Computed values

## Sn₃PtS₈ (R3̄m, No. 166)
DFT-PBEsol results
average electron effective mass: 0.49 m₀

## ScAlO3 (R32), +2.4% uniaxial strain along [0001], other dimensions held
optB88-vdW results
average electron effective mass: 1.80 m₀

## InSc₃N₄ (P6̄m2, No. 187), +0.75% shear, axes [112̄0] and [0001]
PBE+D3(BJ)-ATM results
average electron effective mass: 0.26 m₀

## K₂CdZnSb₂ (P6̄m2, No. 187)
DFT-r2SCAN results
remark: doubtful: the gap is so narrow that the bands may be inverted
average electron effective mass: 0.05 m₀